Simulation summary

compound & space group & system & experimental value & functional & remark & result \\
\hline
YAsO3 & R3m, rhombohedral & at T = 300 K & - & r2SCAN & - & frequency below which heat is carried (50%) 46 cm-1; frequency below which heat is carried (90%) 103 cm-1 \\
ScNbCo2Bi2 & Pmn21 & electrons & - & HSE06 + spin-orbit coupling & - & Seebeck coefficient at 600 K (doping 1e+18 per cm³) -706 μV/K; Seebeck coefficient at 600 K (doping 1e+19 per cm³) -508 μV/K; Seebeck coefficient at 600 K (doping 1e+20 per cm³) -311 μV/K; Seebeck coefficient at 600 K (doping 1e+21 per cm³) -130 μV/K \\
NaInO2 & R-3m, rhombohedral & hole carriers & - & HSE06 + spin-orbit coupling & - & Seebeck coefficient at 600 K (doping 1e+18 per cm³) 896 μV/K; Seebeck coefficient at 600 K (doping 1e+19 per cm³) 697 μV/K; Seebeck coefficient at 600 K (doping 1e+20 per cm³) 499 μV/K; Seebeck coefficient at 600 K (doping 1e+21 per cm³) 300 μV/K \\
zinc-blende AlAs & F-43m & - & zone-centre LO phonon = 404 cm⁻¹ (300 K), Debye temperature = 417 K (cubic, 300 K) & r2SCAN & - & highest phonon frequency 399 cm-1; highest longitudinal phonon frequency at gamma 399 cm-1; mean phonon frequency 240 cm-1; Debye temperature of the mean phonon frequency 460 K; widest phonon gap 112 cm-1; zero point energy 44.6 meV/atom \\
Ag2O3 & Fdd2, orthorhombic & - & - & r2SCAN & - & isochoric specific heat at 298 K 0.368 J/(g K) \\
TbVO4 & I41/amd, tetragonal & at T = 600 K & - & r2SCAN & - & lattice thermal conductivity within one 100 nm grain (a) 3.1 W/(m K); lattice thermal conductivity within one 100 nm grain (b) 3.1 W/(m K); lattice thermal conductivity within one 100 nm grain (c) 4.1 W/(m K) \\
chalcopyrite AgInSe2 & I-42d & - & - & r²SCAN + spin-orbit coupling & The undoped crystal's own electrons and holes change the coefficient by 10 μV/K or more up to 10¹⁸ per cm³ at 600 K and up to 10¹⁹ at 900 K, and the second set's often at heavier doping and lower temperature too. Those values, of which some even have their sign reversed, hang on the gap, and on giving electrons and holes the same relaxation time. r2SCAN usually makes a gap too narrow. HSE06 gives these bands a gap of 0.90 eV & undoped Seebeck coefficient (300 K) -467 μV/K; undoped Seebeck coefficient (600 K) -253 μV/K; undoped Seebeck coefficient (900 K) -175 μV/K \\
IrAsS4 & C2/m, monoclinic & conduction electrons & - & HSE06 + spin-orbit coupling & - & highest power factor over relaxation time (300 K) 5.0 ×10¹⁰ W/(m K² s); highest power factor over relaxation time (600 K) 16 ×10¹⁰ W/(m K² s); highest power factor over relaxation time (900 K) 27 ×10¹⁰ W/(m K² s) \\
monoclinic NiP2 & - & - & - & r²SCAN + spin-orbit coupling & The undoped crystal's own electrons and holes change the coefficient by 10 μV/K or more up to 10¹⁹ per cm³ at 600 K and up to 10²⁰ at 900 K, and the second set's often at heavier doping and lower temperature too. Those values, of which some even have their sign reversed, hang on the gap, and on giving electrons and holes the same relaxation time. r2SCAN usually makes a gap too narrow & undoped Seebeck coefficient with scattering by density of states (300 K) -791 μV/K; undoped Seebeck coefficient with scattering by density of states (600 K) -398 μV/K; undoped Seebeck coefficient with scattering by density of states (900 K) -268 μV/K \\
Zr2TeS3 & C2/m & - & - & r²SCAN+rVV10 & - & mean phonon frequency (Zr) 151 cm-1; mean phonon frequency (Te) 111 cm-1; mean phonon frequency (S) 246 cm-1 \\
K3Cu3P2 & R-3m, rhombohedral & conduction electrons & - & HSE06 + spin-orbit coupling & - & highest power factor over relaxation time (300 K) 11 ×10¹⁰ W/(m K² s); highest power factor over relaxation time (600 K) 38 ×10¹⁰ W/(m K² s); highest power factor over relaxation time (900 K) 68 ×10¹⁰ W/(m K² s) \\
CaZn2 & Imma, orthorhombic & - & - & r2SCAN & - & root mean square Fermi speed 0.62 ×10⁶ m/s; coupling weighted logarithmic mean phonon energy 12 meV; coupling weighted root mean square phonon energy 15 meV; lambda times mean square phonon energy 82 meV²; phonon energy below which half of lambda lies 13 meV; highest phonon energy 26 meV \\
Ba3SiS5 & I4/mcm, tetragonal & at T = 300 K & - & r²SCAN+rVV10 & - & median free path (heat carriers) 10 nm; median speed (heat carriers) 2.1 km/s; median lifetime (heat carriers) 4.3 ps \\
ZrGeTeSe3 & Cmc21, orthorhombic & - & - & r²SCAN+rVV10 & - & mean phonon frequency (Zr) 180 cm-1; mean phonon frequency (Ge) 168 cm-1; mean phonon frequency (Te) 109 cm-1; mean phonon frequency (Se) 146 cm-1 \\
RhSbAs & P21/c, monoclinic & - & - & r²SCAN + spin-orbit coupling & The undoped crystal's own electrons and holes change the coefficient by 10 μV/K or more up to 10¹⁹ per cm³ at 600 K and up to 10²⁰ at 900 K, and the second set's often at heavier doping and lower temperature too. Those values hang on the gap, and on giving electrons and holes the same relaxation time. r2SCAN usually makes a gap too narrow. HSE06 gives these bands a gap of 0.59 eV & undoped conductivity over relaxation time (best conducting, 300 K) 0.0027 ×10¹⁸ per Ω m s; undoped conductivity over relaxation time (best conducting, 600 K) 0.39 ×10¹⁸ per Ω m s; undoped conductivity over relaxation time (best conducting, 900 K) 2.7 ×10¹⁸ per Ω m s; undoped conductivity over relaxation time (second, 300 K) 0.0021 ×10¹⁸ per Ω m s; undoped conductivity over relaxation time (second, 600 K) 0.29 ×10¹⁸ per Ω m s; undoped conductivity over relaxation time (second, 900 K) 2.0 ×10¹⁸ per Ω m s \\
Ca3Ga2P4 & C2/c, monoclinic & hole carriers & - & r²SCAN + spin-orbit coupling & - & highest power factor over relaxation time (with a coefficient of at least 100 microvolt per K, 900 K) 13 ×10¹⁰ W/(m K² s) \\
Na2CaP4O12 & P4/nbm, tetragonal & at T = 300 K & - & r2SCAN & - & frequency below which heat is carried in 100 nm grains (50%) 105 cm-1; frequency below which heat is carried in 100 nm grains (90%) 468 cm-1 \\
CoAs2O4 & P42/m, tetragonal & at T = 300 K & - & r²SCAN+U & - & cubic forces at classical thermal displacements percent of harmonic 16; four phonon percent of heat carrying phonons scattering 12; tunnelling percent of conductivity 8 \\
BaCr2O4 & Pmmn & - & - & r²SCAN+U & - & mean phonon frequency (Ba) 106 cm-1; mean phonon frequency (Cr) 313 cm-1; mean phonon frequency (O) 448 cm-1 \\
Zr2Ag & I4/mmm, tetragonal & - & - & r2SCAN & - & mean on site force constant (Zr) 135 N/m; mean on site force constant (Ag) 53 N/m \\
CdZnS2 & Pmc21 & electrons & - & HSE06 + spin-orbit coupling & - & Seebeck coefficient at 900 K (doping 1e+18 per cm³) -426 μV/K; Seebeck coefficient at 900 K (doping 1e+19 per cm³) -234 μV/K; Seebeck coefficient at 900 K (doping 1e+20 per cm³) -84 μV/K \\
AgIn2AsTe2 & I-4m2, tetragonal & conduction electrons & - & HSE06 + spin-orbit coupling & - & highest power factor over relaxation time (with a coefficient of at least 100 microvolt per K, 900 K) 4.7 ×10¹⁰ W/(m K² s) \\
ZnO & P63mc, hexagonal & - & ZnO (wurtzite, P63mc): static permittivity = 8.2 (clamped (constant strain), infrared reflectivity) & r2SCAN & - & static permittivity 9 \\
Ga4TeSe3 & P63mc, hexagonal & at T = 600 K & - & r²SCAN+rVV10 & - & cubic forces at classical thermal displacements percent of harmonic 25; four phonon percent of heat carrying phonons scattering 17; tunnelling percent of conductivity 1 \\
AsTeSe3 & P21/m, monoclinic & - & - & r²SCAN + spin-orbit coupling & The undoped crystal's own electrons and holes change the coefficient by 10 μV/K or more up to 10²¹ per cm³ at 300 K, up to 10²¹ at 600 K and up to 10²¹ at 900 K, and the second set's often at heavier doping and lower temperature too. Those values, of which some even have their sign reversed, hang on the overlap, and on giving electrons and holes the same relaxation time. r2SCAN can close a real gap. HSE06 gives these bands no gap & undoped conductivity over relaxation time (third, 300 K) 8.9 ×10¹⁸ per Ω m s; undoped conductivity over relaxation time (third, 600 K) 9.3 ×10¹⁸ per Ω m s; undoped conductivity over relaxation time (third, 900 K) 9.8 ×10¹⁸ per Ω m s \\
V2MoSiO6 & P1, triclinic & at T = 300 K & - & r²SCAN+U & - & frequency below which heat is carried in 100 nm grains (50%) 114 cm-1; frequency below which heat is carried in 100 nm grains (90%) 211 cm-1 \\
Na2CuAs & Cmcm & at 300 K & - & r2SCAN & - & median free path (heat carriers) 12 nm; median speed (heat carriers) 2.2 km/s; median lifetime (heat carriers) 5.0 ps \\
Ir3Ge7-type Mo3Sb7 & - & - & - & r2SCAN & - & highest phonon energy 30 meV \\
wurtzite-derived Mg2SbN3 & Cmc21, orthorhombic & at T = 300 K & - & r2SCAN & - & lattice thermal conductivity within one 100 nm grain (a) 12 W/(m K); lattice thermal conductivity within one 100 nm grain (b) 13 W/(m K); lattice thermal conductivity within one 100 nm grain (c) 20 W/(m K) \\
BaFe2Se3 & Pm, monoclinic & - & - & r²SCAN+rVV10 and PBEsol+U & signs depend on the cell's orientation & piezoelectric stress coefficient (e11) 0.32 C/m²; piezoelectric stress coefficient (e12) 0.07 C/m²; piezoelectric stress coefficient (e13) 0.01 C/m²; piezoelectric stress coefficient (e15) 0.07 C/m²; piezoelectric stress coefficient (e24) -0.10 C/m²; piezoelectric stress coefficient (e26) 0.06 C/m² \\
hexagonal FeGe & P6/mmm, hexagonal & - & - & r2SCAN & - & mean phonon frequency (Fe) 219 cm-1; mean phonon frequency (Ge) 159 cm-1 \\
CaS2O7 & P-1, triclinic & - & - & r2SCAN & - & vibrational free energy (50 K) 95 meV/atom; vibrational free energy (100 K) 93 meV/atom; vibrational free energy (200 K) 82 meV/atom; vibrational free energy (298 K) 65 meV/atom; vibrational free energy (600 K) -18 meV/atom; vibrational free energy (1000 K) -177 meV/atom \\